Computed values

| compound | space group | case | method | result |
|---|---|---|---|---|
| Sr2ZnAsBi | P21/m | - | r²SCAN | hole mass (harmonic mean over directions) 0.104 m_e |
| Co-Ni compound CoNi2 | I4/mmm | +1% (001) biaxial strain, out-of-plane dimension fixed | PBEsol | lowest optical phonon at the zone centre (negative if imaginary) 187.5 cm⁻¹ |